orthorhombic AgAuGa4La2 (Amm2, No. 38) was studied in r2SCAN, where its mean distance from Ag to its 11 nearest neighbours equals 3.057 Å.